Simulation summary

Q: What does PBEsol give for Sr3AsSb in Pm-3m (at 1 GPa)?
A: The computed band gap is 0.20 eV.

Task: estimate the BLYP result for calcium copper silicide (CaCu₂Si₂) in #139 (external pressure of 6 GPa).
Answer: computed band gap 0.00 eV